DFT results

Within ωB97X-D3(BJ), gaseous SbCl2Br⁺ (doublet, cation of: bromodichloroantimony) is found to have a central atom–ligand distance d(Sb–Cl) of 2.248 angstrom, a Sb–Br distance of 2.397 angstrom, a bond angle ∠(Br–Sb–Cl) of 109 ° and a ∠Cl–Sb–Cl of 106 °.

gaseous SbCl2(OEt) (name: dichloro(ethoxo)antimony) was studied in ωB97X-D3(BJ), where its central atom–ligand distance d(Sb–Cl) equals 2.338 angstrom, its Sb–O distance equals 1.917 angstrom, its ∠Cl–Sb–Cl equals 96 ° and its bond angle ∠(Cl–Sb–O) equals 98 °.